First-principles data

Compound	Symmetry	Case	Functional	Computed largest spacing between adjacent energy levels near the Fermi level [eV]	Computed HOMO-LUMO gap [eV]
BeZn7Te8	Amm2	-	hybrid DFT (HSE06)	2.398	2.398
Ga2SSe2	I41md	neutral S interstitial, 50-atom cell	r²SCAN+rVV10	2.394	2.394
Y2CN2O2	P6_3/mmc	Si-on-C substitution (Si_C), 1 out of 6	hybrid DFT (HSE06)	3.292	3.292
defect chalcopyrite ZnAl2Te4	-	Hg-on-Zn substitution (Hg_Zn), 1 out of 5	hybrid DFT (HSE06)	2.407	2.407